| Crystal | Space group | Case | Method | Remark | Result |
|---|---|---|---|---|---|
| low quartz (SiO₂) | - | F interstitial adjacent to a substitutional Ge impurity at the Si site (Fᵢ–Ge_Si), charge 0, spin 1/2, about C1 symmetry, nucleus: Ge with 4 O at 1.72 to 1.97 Å and 1 F at 1.82 Å, part of the defect, 1.97 Å from the atom with the most spin | PBEsol on HSE06 geometries | HSE06, which gave the structure, may spread the hole too far; the isotropic part lacks core polarization | ⁷³Ge Fermi contact hyperfine interaction 9.54 MHz; uniaxial part (A∥ − A_iso)/2 of the Ge-73 hyperfine tensor 0.30 MHz |
| NH₂/H-terminated GaN(101̄0) (one NH₂ per surface Ga, one H per surface N) | - | reaction N-GaMe2* + NH2 → N-GaMe(CH2)* + NH3 (hydrogen abstraction by a radical; following N-H* + GaMe3 → N-GaMe2* + CH4; the grafted Ga is bonded to one N and one NH2 of the surface), 0.99 nm² surface cell | HSE06-D3(BJ)//r²SCAN+rVV10 | not checked against measurements | ΔE‡ relative to the adsorbed reactants 0.25 eV; TS energy relative to isolated reactants 0.03 eV; E(TS) − E(adsorbed products) 0.74 eV; largest energy rise from any state to any later state along the reaction coordinate, including product desorption 0.31 eV |
| Y-doped layered hexagonal GaN (41.7% of cation sites, layers held flat) | - | fully relaxed Ga₂₈Y₂₀N₄₈ supercell, one special quasi-random structure | HSE06 on r²SCAN+rVV10 geometries | this method missed its lab check | calculated electronic band gap (counting any defect levels) 2.29 eV |
| gas-phase reaction TaCl4Br → TaCl4 + Br | - | - | PBE0-D3(BJ) | - | interatomic distance from tantalum to the bromine atom of the leaving ligand in the reactant 2.416 angstrom; summed Wiberg-Mayer bond order to the departing ligand 1.11; compliance-based force constant of the bond that breaks 201 N/m; Σq_Bader over the atoms of the leaving ligand, reactant state -0.45 e; electronic dissociation energy to frozen fragments 391 kJ/mol |
| Ga1 In1 O4 Zn1 | P2/m | N interstitial (Nᵢ), Ga and Zn ordered in rows, charge +2, spin 1/2, about Cs symmetry, nucleus: Zn with 3 O at 1.94 to 1.96 Å, 2.99 Å from the atom with the most spin, mean of 2 alike | DD-PBE0 on HSE06 geometries | the isotropic part lacks core polarization | isotropic part of the zinc-67 hyperfine coupling 5.69 MHz; ⁶⁷Zn anisotropic hyperfine constant b (A∥ = a + 2b) 0.51 MHz |
| wurtzite Ga0.75Sc0.25N with Lu on 12.5% of the cation sites | - | stress-free, one quasi-random Ga30Sc12Lu6N48 cell, single domain | r²SCAN+rVV10 | - | frozen-ion piezoelectric constant e33 -0.81 C/m2; ion-relaxation contribution to e33 3.04 C/m2; unrelaxed-ion elastic constant C33 345 GPa |
| Ti2N | P42/mnm | F migration by the interstitial mechanism, in the fastest direction, along [001], under 1 bar each of HF and H2, as if the solution stayed dilute and no compound formed | r²SCAN+rVV10 + harmonic transition-state theory on rescaled r²SCAN geometries and vibrations | not checked against measurements; beyond the dilute limit, so only a formal value | log₁₀[Φ/(atoms m⁻¹ s⁻¹)] at 100 °C 18.0 |
| (110) surface of silicon with every outermost atom terminated by a single hydrogen atom | - | etch step (*Si)(*SiH)SiF2 + HF(g) + H2O(g) → (*SiH)SiF3 + *SiH + H2O(g) (HF breaking the Si-Si back bond, with H2O as the proton's relay; once the site has reacted with 1 HF), 1.25 nm² supercell | transition-state theory on rev-vdW-DF2//r²SCAN+rVV10 | r2SCAN+rVV10 missed its lab check on barriers | log₁₀ of the surface reaction rate constant k (s⁻¹) from the adsorbed state at 25 °C -2.7; log₁₀ of the surface reaction rate constant k (s⁻¹) from the adsorbed state at 250 °C 2.8; log₁₀ of the surface reaction rate constant k (s⁻¹) from the adsorbed state at 600 °C 5.6 |